DFT results

compound & space group & case & functional & remark & result \\
\hline
amorphous HfO2 with 6.7×10¹⁴ OH/cm² & - & WF6 adsorbed, 1.19 nm² cell, gas at 10 Pa & transition-state theory on rev-vdW-DF2//r2SCAN+rVV10 & not checked against measurements; includes a rearrangement of the surface; one patch of a glass that a learned potential made & log10 of the equilibrium fractional coverage by the intact molecule, ignoring reactions (250 °C) 0.0 \\
Cu2MgY2 & P4/mbm & r2SCAN structure & HSE06 + Boltzmann transport with a constant mean free path & not checked against measurements & transverse orbital magnetoresistance Δρ/ρ (averaged over three axes, with field times mean free path at 100 T nm) 2.7 %; transverse orbital magnetoresistance Δρ/ρ (averaged over three axes, with field times mean free path at 1000 T nm) 46 %; longitudinal orbital magnetoresistance Δρ/ρ (averaged over three axes, with field times mean free path at 100 T nm) 1.2 %; longitudinal orbital magnetoresistance Δρ/ρ (averaged over three axes, with field times mean free path at 1000 T nm) 16 % \\
amorphous Zr2Al2O7 & - & reaction Zr-O + HF → Zr-F + H-O of one molecule with one Zr-O bond, at one 2.28 Å bond picked as typical, with the attacked Zr bonded to 8 O, and the leaving O to 2 Al and 2 Zr at angles of 99°, 102° and 135° to the bond & PBE0-D3(BJ) on r2SCAN+rVV10 geometries & a learned potential made the glass & calculated gap of the cell at Γ (before the molecule comes) 5.81 eV \\
OsSi & Pm-3m & Os_Si center & r2SCAN + dilute-defect thermodynamics with r2SCAN vibrations & not checked against measurements; uses lower magnetic states in which it wasn't relaxed & log10 of the equilibrium concentration per lattice site at 400 °C (stoichiometric crystal) -30.8; log10 of the equilibrium concentration per lattice site at 400 °C (0.2 at.% excess Os) -22.6; log10 of the equilibrium concentration per lattice site at 400 °C (0.2 at.% excess Si) -39.0 \\
unsaturated Si bond (backing atoms Ge, Ge, O) in the vicinity of the boundary between HfO2/SiO2 and Si0.75Ge0.25(001) constrained to the Si in-plane lattice parameter & - & 0.4 Å into the Si0.75Ge0.25 from interface 4, the lower (001) face of Si0.75Ge0.25 against SiO2, total charge 0, reaction: Si• + NH3 → Si-NH2 + H & HISS & one path at one site in one model; the bonds that change differ from those named; the end was held apart, and is no minimum; the released atom ends up bonded, not free; a doubtful saddle; no saddle lies above both ends; not checked against measurements & reverse barrier 0.00 eV \\
the gas-phase dissociation TiCpF3 → TiF3 + Cp & - & - & r2SCAN-D4//ωB97X-D3(BJ) & not checked against measurements & bond dissociation energy at 0 K 3.27 eV \\
(100) slab in vacuum with 6 cation layers cleaved from bulk θ-Al2O3 (space group C2/m) & - & indexed on a 11.8 × 2.9 × 5.6 Å cell, at -2% biaxial strain, bare & r2SCAN+rVV10 & not checked against measurements & surface energy (mean of both faces, relative to the equally strained crystal) 0.9 J/m²; energy relative to the bulk α (corundum, R-3c) phase without strain 247.7 meV per cation; energy of the equally strained crystal that it was cut from relative to the bulk α (corundum, R-3c) phase without strain 97.6 meV per cation; magnitude of the difference between its faces' vacuum levels 0.00 eV \\
amorphous InGaZnO4 of low density (5.53 g/cm³) & - & O atom (bonded to 1 In and 3 Zn; 3.48 Å from the defect) at an O vacancy holding two H (charge +2; as one H on metal and a hydroxyl; the missing O was bonded to 1 Ga and 2 Zn; nearest metals Ga at 2.1 Å, Zn at 2.2 Å, Zn at 2.5 Å, Zn at 3.3 Å and Ga at 3.9 Å) & r2SCAN meta-GGA & such values missed their lab check; a learned potential made the glass & quadrupole coupling C_Q of ¹⁷O 1.66 MHz; field-gradient asymmetry η 0.58 \\
amorphous phase of In-Ga-Zn-O with 2:3:1 cation stoichiometry & - & O atom (bonded to 1 In and 2 Ga at 1.80 to 2.19 Å), defect-free, quenched sample 1 & LAK on r2SCAN geometries & such values missed their lab check; a learned potential made the glass & quadrupole coupling C_Q of ¹⁷O 4.05 MHz \\
B in place of Ga at the 180° domain wall on (21-30) in wurtzite GaN & - & an IDB* with a kink every 2½ cells, whose step moves those kinks, charge 0, one defect per 87 Å² of wall & PBEsol on r2SCAN+rVV10 geometries & not checked against measurements & binding energy to the wall (positive if they attract) 0.249 eV; size of its energy difference between the two domains 0.000 eV \\
amorphous HfO2 film on a monolayer of WSe2 & - & O atom (bonded to 3 Hf at 2.08 to 2.13 Å; 1.5 Å into the amorphous HfO2 from the interface) in a stack & HSE06 on HSE06+D3(BJ) geometries & one small model of the interface & intrinsic-atomic-orbital (IAO) charge of O (ground state) -0.78 e \\
Mo & Im-3m & pair of hydrogen and nitrogen interstitials, 108-site supercell, 3.03 Å apart, sharing 1 host neighbour, H beside 4 Mo, N beside 6 Mo & r2SCAN meta-GGA & - & change in the relaxation volume on pairing 0.0 Å³; largest displacement of a host atom 0.36 Å; Bader charge of H -0.52 e; shortest H-Mo distance 1.82 Å; Bader charge of N -1.51 e; shortest N-Mo distance 1.94 Å \\
diamond cubic Si & Fd-3m & Mo_i center, charge +1, spin 1/2, about C3v symmetry, nucleus: Si with 4 Si at 2.35 to 2.46 Å and 1 Mo at 2.72 Å, 2.72 Å from the atom with the most spin, mean of 3 alike & HSE06 hybrid DFT & sensitive to the k-mesh; the isotropic part lacks core polarization & principal ²⁹Si hyperfine value (smallest in size) 0.30 MHz; principal ²⁹Si hyperfine value (middle in size) -0.38 MHz; principal ²⁹Si hyperfine value (largest in size) -29.8 MHz \\
PbCa3 & Pm-3m & r2SCAN structure & DFT (PBEsol) & it has a gap, or nearly one, in some functional, so may be no metal; the lattice has imaginary phonons at 295 K in one or more functionals & mean Fermi velocity 3.51 ×10⁵ m/s \\
MnP-type RhSi & - & (100) top surface, current along [010], single crystal with fully diffuse surfaces & r2SCAN + a Boltzmann size-effect model & not checked against measurements; its bulk resistivity comes from a calculation that missed its lab check & thin-film resistivity at 295 K (5 nm thick) 30.4 μΩ cm; thin-film resistivity at 295 K (10 nm thick) 26.8 μΩ cm; thin-film resistivity at 295 K (20 nm thick) 25.2 μΩ cm \\
aqueous half-reaction [Sn(C6H4O2)(OH)2(H2O)2] + 2 H⁺ + 2 e⁻ ⇌ [Sn(C6H4O2)(H2O)2] + 2 H2O & - & ligand, in any protonation state: catecholate & ωB97M-V/SMD//B3LYP-D4 with no outer waters & this method missed its lab check; the method's mean absolute error on like measurements is 0.49 V & standard reduction potential vs SHE 0.32 V \\
amorphous gallium zinc oxide with an atomic Ga:Zn ratio of 1:1 & - & Zn atom (neighbours O at 1.90, 1.95, 2.02 and 2.02 Å; nearest metal Ga at 2.81 Å; 2.21 Å from the defect) at an O vacancy (charge +2; the missing O was bonded to 1 Ga and 2 Zn; nearest metals Ga at 1.8 Å, Zn at 2.1 Å, Zn at 2.2 Å, Ga at 3.2 Å and Zn at 3.5 Å) & LAK ΔSCF on r2SCAN geometries & not checked against measurements; a learned potential made the glass; without the cell's charged background, about 0.2 eV higher per unit of positive charge & core-level Zn 2p binding-energy shift (relative to its element's mean in the defect-free film) -0.01 eV \\
MeCp-precovered Ir(111) (1.2 ligands/nm²) with adsorbed NH3 & - & 1.61 nm² cell & r2SCAN+rVV10//rev-vdW-DF2 & the same calculation in rev-vdW-DF2 missed its lab check on clean surfaces & adsorption energy (negative if bound) -1.24 eV \\
Ru(CH2CHCHCH)(PhEt) adsorbed on Ru(0001) & - & PhEt: ethylbenzene & optB88-vdW//rev-vdW-DF2 & the same calculation in rev-vdW-DF2 missed its lab check & formation energy (against Ru(s), CH4(g) and H2(g)) 9.47 eV \\
amorphous In-Ga-Zn oxide (In:Ga:Zn = 3:1:1) & - & 13 O atoms (those within 4 Å of the defect) at an O vacancy holding one H (charge -1; as H on metal; the missing O was bonded to 2 In and 2 Zn; nearest metals Zn at 2.0 Å, In at 2.3 Å, In at 2.4 Å, Ga at 2.5 Å and Zn at 2.6 Å) & r2SCAN meta-GGA & not checked against measurements; a learned potential made the glass; it may ionize in a larger cell; metals trap two of the electrons, and in HSE06 such forms are almost never as stable as charge +1; without the cell's charged background, about 0.2 eV higher per unit of positive charge & mean initial-state O 1s binding-energy shift (relative to the same atoms without the defect) 0.01 eV \\
GaAs & F-43m & in biaxial tension in (111), equal strains in the plane, free along its normal & RPBE & - & mean in-plane true stress (at 12% biaxial strain) 8.83 GPa; mean in-plane true stress (at 14% biaxial strain) 9.28 GPa; mean in-plane true stress (at 16% biaxial strain) 9.55 GPa; mean in-plane true stress (at 18% biaxial strain) 9.68 GPa; mean in-plane true stress (at 20% biaxial strain) 9.68 GPa; mean in-plane true stress (at 22% biaxial strain) 9.59 GPa \\
reaction Ru(CO)5(g) + 3 [AlH(CH3)2]2(g) → RuAl6(s) + 5 CO(g) + 6 CH3(g) + 6 CH4(g) & - & - & ωB97M-V with measured sublimation enthalpies and rev-vdW-DF2's formation energy of the solid & this method missed its lab check & reaction enthalpy at 298 K 8.46 eV \\
gas-phase dissociative ionization e⁻ + Mo(NtBu)2(NH2)2 → Mo(NtBu)(NH2)2 + NtBu⁺ (rearranged) + 2 e⁻ & - & - & ωB97M-V//ωB97X-D3(BJ) & not checked against measurements; a ground state's spin is unsure & thermochemical threshold energy at 0 K 10.70 eV \\
hydrolytic Si–N scission mediated by aqueous NH3 in a Si(NH2)3-N(SiH3)2 cluster representing silicon nitride & - & 3 further explicit waters, etchant at 1 mol/L, associative path & PBE0-D3(BJ)/SMD//B3LYP-D4 & this method missed its lab check; in ωB97M-V/SMD it lies below a neighboring minimum, so is no barrier from that side & Gibbs energy of the third transition state relative to the separated reactants (2 H transfers, 25 °C) 31.2 kJ/mol \\
gas-phase reaction WF6 + cyclo[OSiH2OSiH2OSiH2] → W(OSiH2OSiH2OSiH2F)F5 & - & second reactant: a molecular model of a siloxane ring of three Si; surface modeled: silica & PW6B95-D3(BJ)//ωB97X-D3(BJ) & not checked against measurements & reaction enthalpy at 298 K -77.2 kJ/mol \\
organosilicate glass (SiCOH) with two methyl groups to three Si (modelled as Si27C18O45H54) & - & reaction Si-O + H2O → Si-OH + H-O of one molecule with one Si-O bond, at one 1.61 Å bond picked as typical, with the attacked Si bonded to 4 O, and the leaving O to 2 Si at an angle of 145° to the bond & transition-state theory on r2SCAN+rVV10 & not checked against measurements; the glass is a bond-switching model; no tunnelling or back reaction & log10 of the prefactor in s⁻¹ (including the zero-point term, 900 °C) 11.4 \\
Si(001)-2×1 with H background coverage around the reaction site and one Sn atom just beneath that site & - & reaction Si2H6(g) → SiH3* + SiH3* (dissociative adsorption) at the two atoms of one dimer (bare Si and bare Si), 2.36 nm² cell & r2SCAN+rVV10 & - & Si-Si distance at the transition state (a bond that the reaction forms, shorter of two) 2.54 Å; Si-Si distance at the transition state (a bond that the reaction forms, longer of two) 2.87 Å; Si-Si distance at the transition state (a bond that the reaction breaks) 2.43 Å; lower bound on the transition state's imaginary frequency 216 cm-1 \\
vacancy on an inner site of S in free-standing monolayer TiS3 & - & - & r2SCAN+rVV10 & such values missed their lab check & transition level above valence band (+2/+1) -0.47 eV; transition level below conduction band (+2/+1) 0.99 eV; transition level relative to the vacuum level (+2/+1) -6.06 eV \\
chlorine-terminated silicon (100) (2×1, one chlorine per dimer atom) compared to amorphous SiO2 with 4.1 OH groups per square nanometer & - & initial uptake of PH3 with no inhibitor, precursor at 10 Pa & transition-state theory on r2SCAN+rVV10 (no better than guessing on published processes) & this method missed its lab check on sticking probabilities; first steps on ideal surfaces, not a film's selectivity; one patch of a glass that a learned potential made; the limits are for a further step that takes 1 s or no time; the slab has a lower form; this approach missed its lab check on selectivity & lower limit of log10 of the uptake rate on Cl-terminated Si over that on SiO2 (400 °C) 8.1; lower limit of log10 of the uptake rate on Cl-terminated Si over that on SiO2 (500 °C) 7.0; lower limit of log10 of the uptake rate on Cl-terminated Si over that on SiO2 (600 °C) 6.2; upper limit of log10 of the uptake rate on Cl-terminated Si over that on SiO2 (400 °C) 12.0; upper limit of log10 of the uptake rate on Cl-terminated Si over that on SiO2 (500 °C) 11.2; upper limit of log10 of the uptake rate on Cl-terminated Si over that on SiO2 (600 °C) 10.0 \\
amorphous In-Ga-Zn oxide (In:Ga:Zn = 2:1:1) & - & Zn atom (neighbours O at 1.89, 1.94 and 1.98 Å; H at 1.67 Å; nearest metal Zn at 2.99 Å; 1.67 Å from the defect) at an O vacancy holding one H (charge -1; as H on metal; the missing O was bonded to 3 In and 1 Zn; nearest metals Zn at 1.8 Å, In at 2.2 Å, In at 2.7 Å, In at 2.8 Å and In at 3.4 Å) & r2SCAN meta-GGA & not checked against measurements; a learned potential made the glass; it may ionize in a larger cell; metals trap two of the electrons, and in HSE06 such forms are almost never as stable as charge +1; without the cell's charged background, about 0.2 eV higher per unit of positive charge; with the core hole its sign may differ & initial-state Zn 1s binding-energy shift (relative to its element's mean in the defect-free film) 0.80 eV; initial-state Zn 1s binding-energy shift (relative to the same atom without the defect) 1.00 eV \\
α-quartz SiO2 & P3221 & Ir_i center, in its lowest form at each charge & DD-r2SCAN & the supercell may bias an open shell's anisotropy; not checked against measurements & slope of the formation energy with tensile biaxial strain in the (001) plane (charge +2, Fermi level at the valence band top) -64 meV/%; slope of the formation energy with tensile strain under uniaxial stress along [100] (charge +2, Fermi level at the valence band top, minimum over orientations) -60 meV/%; slope of the formation energy with tensile strain under uniaxial stress along [100] (charge +2, Fermi level at the valence band top, maximum over orientations) -11 meV/% \\
*PH3 → *PH2 + *H on theta-CuAl2(001) (Al-terminated) & - & - & rev-vdW-DF2 & - & P-H distance in the transition state (breaking bond) 1.70 Å; magnitude of the transition state's imaginary frequency (rigid slab) 837 cm-1; net Bader charge on the adsorbate in the transition state -0.71 e; zero-point correction to the forward barrier -0.13 eV \\